Co9TiTa2 (P-3m1, #164), biaxial ε∥ = -3%, (0001) plane | DFT-HSE06 | volume: 10.9 Å³/atom
PbMgSeS (P1, #1) | r2SCAN+rVV10 | hole mass (harmonic mean over directions): 0.694 m_e
AuY2LiO2Te2 (P-4m2, #115) | DFT-r2SCAN | lowest optical phonon at the zone centre (negative if imaginary): 31.25 cm⁻¹
PbSi7 (Cmm2, #35) | MACE-MPA-0 (machine-learned potential) | volume: 24.1 Å³/atom
Ga2AlPAs2 (P3m1), -0.75% biaxial strain in the (0001) plane | evGW0@r2SCAN | calculated smallest direct gap: 2.319 eV
Ca3As2 (P-3m1) | M08-HX | calculated band gap: 3.28 eV
MgB2C2 (Pnnm), at 10 GPa | DFT-PBEsol | calculated smallest direct gap: 1.721 eV
In2Ni3Ca (P6/mmm, #191) | DFT-PBEsol | bulk modulus: 101 GPa
Pd3Se2 (R32, #155), under an applied pressure of 7.5 GPa | DFT-PBEsol | density of states within about 0.2 eV of the Fermi level: 0.328 states/eV per atom
SnCuSc2 (F-43m, #216) | DFT-r2SCAN (remark: without LO-TO splitting) | top optical phonon: 201 cm-1
AlLaCO (P63mc, #186) | DFT-r2SCAN | mean electron mass: 0.54 m_e
SnZnCa2N (P4/mmm, #123) | MACE-MPA-0 (machine-learned potential) | energy of formation: -0.59 eV/atom
WTi2 (P-3m1, #164) | rev-vdW-DF2 | density of states within about 0.2 eV of the Fermi level: 1.419 states/eV per atom | mean Fermi velocity: 2.750 10⁵ m/s
ZrBa6O8 (Fm-3m, #225) | DFT-r2SCAN | static permittivity: 23.8
Mo3Ta5 (Pmm2, #25) | DFT-HSE06 | energy of formation: -0.13 eV/atom
AuScO2 (R-3m, #166) | SCAN+rVV10 | mean electron mass: 0.36 m_e
Ba2Se2S (P-1, #2) | DFT-PBEsol | mean distance from S to its nearest neighbour: 2.581 Å
Mn3V (Pm-3m, #221) | SevenNet-0 (machine-learned potential) | shear modulus (Hill average): 13.83 GPa | Young's modulus (Hill average): 40.76 GPa | elastic constant C11: 269.8 GPa | elastic constant C12: 256.4 GPa | elastic constant C44: 22.41 GPa | Poisson's ratio (Hill average): 0.474
Ir7Ru (Fm-3m, #225) | DFT-HSE06 | density of states within about 0.2 eV of the Fermi level: 0.734 states/eV per atom | shear modulus (Hill average): 279.3 GPa | Young's modulus (Hill average): 677.4 GPa | elastic constant C11: 688.4 GPa | elastic constant C12: 245.3 GPa | elastic constant C44: 326.1 GPa
Hg5Mg2S7 (R3m, #160) | DFT-HSE06 | calculated band gap: 1.00 eV
ZnSrBaSeO6 (F-43m, #216) | DFT-r2SCAN | mean electron mass: 0.18 m_e
BiTlCl6 (P312, #149) | vdW-DF | volume: 30.7 Å³/atom
Pb2CaBr2Cl4 (Cm, #8) | rVV10 | energy of formation: -1.71 eV/atom
WTiNbSi6 (P2, #3) | PET-OMAD-S (machine-learned potential) | volume: 13.8 Å³/atom